Calculated properties

With HSE06 on r²SCAN+rVV10 geometries, we obtain for orthorhombic antipolar ZrO2 (space group No. 61, Pbca) containing beryllium on 9.38% of its cation sites and charge-balancing oxygen vacancies on 4.69% of its O sites (fully relaxed, single Zr29Be3O61 SQS) (remark: not checked against measurements; a more distorted form of the stress-free polar phase is lower) an E_HOMO − E_HOMO(polar Pca2_1 phase), anion-aligned of -0.10 eV and an E_CBM − E_CBM(polar Pca21 phase), aligned at the anions of -0.12 eV. Calculations on Si:ZrO2, tetragonal P42/nmc, 6.25% cation-site substitution with 3.12% O-site vacancies that are not charge-compensated (fully relaxed, single Zr30Si2O62 SQS) with HSE06 on r²SCAN+rVV10 geometries (remark: not checked against measurements) yield an E_HOMO − E_HOMO(polar Pca2_1 phase), anion-aligned of 0.05 eV and an E_CBM − E_CBM(polar Pca21 phase), aligned at the anions of 0.03 eV. Calculations on the tetragonal (P42/nmc) phase of Hf0.5Zr0.5O2 with cation-site Al on 3.12% of cation sites and anion-site F on 1.56% of anion sites (fully relaxed, single Zr16Hf15AlO63F SQS) with HSE06 on r²SCAN+rVV10 geometries (remark: not checked against measurements) yield an E_HOMO − E_HOMO(polar Pca2_1 phase), anion-aligned of -0.13 eV and an E_CBM − E_CBM(polar Pca21 phase), aligned at the anions of 0.06 eV. Calculations on (Sc, Nb) co-doped monoclinic ZrO2 (P21/c) with 12.5% Sc and 12.5% Nb on the cation sites (fully relaxed, single Zr24Sc4Nb4O64 SQS) with HSE06 on r²SCAN+rVV10 geometries (remark: not checked against measurements) yield an E_HOMO − E_HOMO(polar Pca2_1 phase), anion-aligned of -0.01 eV and an E_CBM − E_CBM(polar Pca21 phase), aligned at the anions of -0.21 eV.